r2SCAN meta-GGA gives Pd3Ru3Sc2Zr4 [P-3m1] a magnetization M of 0.0 μ_B/atom.

r2SCAN+rVV10 gives BiF4Tl [C2/m] a magnetization M of 0.0 μ_B/atom.

r2SCAN meta-GGA predicts that Na6Te5 [R-3m] has a magnetization M of 0.0 μ_B/atom.

r2SCAN+rVV10 gives BaCuP3Si2 [P21/m] a magnetization M of 0.0 μ_B/atom.